compound; case; theory; remark; result
gas-phase ion-pair dissociation e⁻ + LaI3 → LaI2⁺ + I⁻ + e⁻; -; ωB97M-V//ωB97X-D3(BJ); not checked against measurements; thermochemical threshold energy at 0 K 6.87 eV
amorphous indium gallium zinc oxide with an atomic ratio of In:Ga:Zn = 5:1:6; "O atom (bonded to 2 In and 1 Zn; 3.83 Å from the defect) at interstitial H (charge +1; as a hydroxyl; nearest metals Zn at 2.3 Å, In at 2.4 Å, In at 2.5 Å, Zn at 2.6 Å and In at 3.0 Å)"; r2SCAN meta-GGA; "not checked against measurements; a learned potential made the glass; without the cell's charged background, about 0.2 eV higher per unit of positive charge; with the core hole its sign may differ"; "initial-state O 1s binding-energy shift (relative to its element's mean in the defect-free film) -0.02 eV; initial-state O 1s binding-energy shift (relative to the same atom without the defect) 0.07 eV"